Computed values

the reaction CCH2CH2CO* + O* → CCHCH2CO* + OH* on Ru(0001) | harmonic transition-state theory on optB88-vdW//rev-vdW-DF2 (remark: the same calculation in rev-vdW-DF2 missed its lab check on barriers) | log10(k$_f$/s⁻¹) at 200 °C, per site at unit coverages -3.6 | log10(k$_f$/s⁻¹) at 300 °C, per site at unit coverages -0.7 | log10(k$_f$/s⁻¹) at 400 °C, per site at unit coverages 1.3 | log10 of the site-normalized backward rate constant in s⁻¹ at unit coverages, 300 °C 5.1